DFT results

With spin-polarized r²SCAN+rVV10 on geometries relaxed without spin, we obtain for an orthorhombic (Pca2_1) Hf₀.₅Zr₀.₅O₂(001) ferroelectric capacitor with Ti-terminated TiB₂(0001) electrodes at zero bias (8 cation planes thick, ordered alloy, AlB2-type TiB2 strained to fit the film, abrupt single-domain model, polarization counted from cubic fluorite, polarized from bottom to top, with one O moved from the film's outermost layer into the electrode at the top interface, one per 79 Å², neutral cell) (remark: the same calculation in r2SCAN+rVV10 missed its lab check; includes a change in the film far from the defect) an energy cost of moving the O atom from the film into the electrode of 6.82 eV.